Calculated properties

rev-vdW-DF2 gives TiReTe₄ (titanium rhenium telluride) (P-3m1) a theoretical density of 7.812 g cm⁻³, an average nearest-neighbor distance of 2.742 Å, an a of 3.694 Å, a cell length c of 26.78 Å and an average Te-site bond length (3 nearest neighbors) of 2.744 Å.
HSE06 hybrid DFT predicts that Cd5Hg2Te7 (R3m) has a theoretical density of 6.232 g cm⁻³, an average nearest-neighbor distance of 2.841 Å, an a of 4.642 Å, a cell length c of 79.53 Å and an average Te-site bond length (4 nearest neighbors) of 2.842 Å.
r2SCAN meta-GGA predicts that TaNb₅W₄Al₂ intermetallic (I4mm) has a theoretical density of 11.79 g cm⁻³, an average nearest-neighbor distance of 2.779 Å, an a of 4.669 Å, a cell length c of 18.55 Å and an average Al-site bond length (8 nearest neighbors) of 2.796 Å.
r2SCAN meta-GGA predicts that SrIrRhO₆ (strontium iridium rhodium oxide) (P-31c) has a theoretical density of 6.352 g cm⁻³, an average nearest-neighbor distance of 2.008 Å, an a of 5.253 Å and a cell length c of 10.47 Å.
r2SCAN meta-GGA predicts that MnCo₂Zn intermetallic (Fm-3m) has a theoretical density of 8.375 g cm⁻³, an average nearest-neighbor distance of 2.485 Å, an a of 5.738 Å and an average Zn-site bond length (8 nearest neighbors) of 2.485 Å.
r2SCAN meta-GGA predicts that Cd₂HgO₃ (cadmium mercury oxide) (C2/m) has a theoretical density of 9.615 g cm⁻³, an average nearest-neighbor distance of 2.366 Å, an a of 17.52 Å, a unit-cell edge length b of 3.378 Å, a cell length c of 5.850 Å and a lattice parameter β (conventional cell) of 109.2 °.
r2SCAN meta-GGA gives Cd2Al (Immm) a theoretical density of 6.827 g cm⁻³, an average nearest-neighbor distance of 2.916 Å, an a of 2.916 Å, a unit-cell edge length b of 4.330 Å, a cell length c of 9.703 Å and an average distance from the Cd site to its first coordination shell of 3.124 Å.
r2SCAN meta-GGA predicts that Co1 Ge1 O3 (Cmcm) (remark: not the ground state) has a theoretical density of 6.324 g cm⁻³, an average nearest-neighbor distance of 1.923 Å, an a of 2.840 Å, a unit-cell edge length b of 9.570 Å, a cell length c of 6.938 Å and an average Co-site bond length (8 nearest neighbors) of 2.283 Å.
DFT (PBEsol) gives MnSnCl6 (P312) (remark: not the ground state) a theoretical density of 3.517 g cm⁻³, an average nearest-neighbor distance of 2.474 Å, an a of 6.099 Å, a cell length c of 5.663 Å and an average Mn-site bond length (6 nearest neighbors) of 2.492 Å.
DFT (PBEsol) gives Ti3MoRu3Co (P4mm) a theoretical density of 9.027 g cm⁻³, an average nearest-neighbor distance of 2.596 Å, an a of 3.007 Å, a cell length c of 12.24 Å and an average Mo-site bond length (14 nearest neighbors) of 2.818 Å.
DFT (PBEsol) predicts that YbFeIn₅ intermetallic (P4/mmm) (remark: not the ground state) has a theoretical density of 8.754 g cm⁻³, an average nearest-neighbor distance of 2.838 Å, an a of 4.537 Å, a cell length c of 7.399 Å and an average Fe-site bond length (8 nearest neighbors) of 2.697 Å.
DFT (PBEsol) predicts that VMnPd6 (P4/mmm) has a theoretical density of 10.91 g cm⁻³, an average nearest-neighbor distance of 2.691 Å, an a of 5.446 Å, a cell length c of 3.819 Å and an average V-site bond length (12 nearest neighbors) of 2.699 Å.
r2SCAN meta-GGA gives Ga4BNAs4 (Imm2) a theoretical density of 5.402 g cm⁻³, an average nearest-neighbor distance of 2.260 Å, an a of 3.696 Å, a unit-cell edge length b of 3.768 Å, a cell length c of 26.63 Å and an average N-site bond length (4 nearest neighbors) of 2.066 Å.
r2SCAN meta-GGA gives Cd2 Mg4 S1 Te5 (P3m1) a theoretical density of 5.378 g cm⁻³, an average nearest-neighbor distance of 2.915 Å, an a of 4.167 Å, a cell length c of 20.37 Å and an average Cd-site bond length (6 nearest neighbors) of 2.967 Å.
r2SCAN meta-GGA predicts that Ag2TiS3 (Cc) has a theoretical density of 4.399 g cm⁻³, an average nearest-neighbor distance of 2.343 Å, an a of 6.760 Å, a unit-cell edge length b of 12.20 Å, a cell length c of 6.898 Å and a lattice parameter β (conventional cell) of 107.3 °.
r2SCAN meta-GGA predicts that Au2 Mg1 S3 Se1 Si1 (Cm) has a theoretical density of 5.768 g cm⁻³, an average nearest-neighbor distance of 2.251 Å, an a of 7.938 Å, a unit-cell edge length b of 7.903 Å, a cell length c of 6.913 Å and a lattice parameter β (conventional cell) of 124.4 °.